Task: estimate the r²SCAN result for Mn2TiTe4 (C2/m).
Answer: product of resistivity and electron mean free path along the least favourable axis 53.1 ×10⁻¹⁶ Ω m² and spin polarization of the current 100 %

Task: estimate the r²SCAN result for tetragonal ScMgAg (I4mm, tetragonal).
Answer: E_form -0.2 eV/atom